Calculated properties

Task: estimate the DFT-PBEsol result for Pt6Ni5P (Immm).
Answer: E_form -0.1 eV/atom